DFT results

compound, symmetry, system, theory, remark, result
TaRu3, -, "(0001) film, approximately 9 Å thick, with Rh on the outermost Ru sites", LDA, -, work function 4.81 eV
Pt2NiSi4, R-3m, "(11-20) surface, 5.7 Å film", HSE06, -, density of states within about 0.2 eV of the Fermi level 0.296 states/eV per atom
Cd4S3Te, R3m, "(11-20) surface, 6.3 Å film", HSE06, -, ionization potential 6.12 eV
monoclinic SrMg3ZnO5, Cm, -, rigid-ion Morse (force field), -, volume 11.2 Å³ per atom
rhombohedral Sc2GeSe4, R3m, "neutral vacant selenium site (site 4 of 4), 28-atom supercell, elemental reference states", SevenNet-l3i5 (machine-learned potential), doubtful: it includes the strain energy of another functional's geometry, formation energy 3.05 eV
In6TeS2Se3, Cm, "neutral In vacancy (site 2 of 6), 36-atom cell, from the pure elements", LDA, doubtful: it includes the strain energy of another functional's geometry, formation energy 2.52 eV
gamma-tungsten trioxide, -, "scandium replacing tungsten (site 1 of 2), substituted fraction x = 1/8", r2SCAN, doubtful, net spin moment of the cell 3 μB
tetragonal hafnium germanate (HfGeO4), I41/amd, -, OFR2, -, formation energy -2.69 eV per atom
Na3LiWO5, P-1, "(001) surface, 14.1 Å film", N12-SX, -, calculated smallest direct gap 4.733 eV
CdClI, -, "bromine replacing chlorine in a sheet, substituted fraction x = 1/12", HSE06, -, electron affinity 3.24 eV
cubic V6PtNi, Pm-3, "cobalt replacing nickel, substituted fraction x = 1/4", LDA, -, density of states within about 0.4 eV of the Fermi level 1.290 states/eV per atom
monoclinic Sc2Au2Zn3(100), C2/m, slab thickness = 8.8 Å, HSE06, -, work function 3.67 eV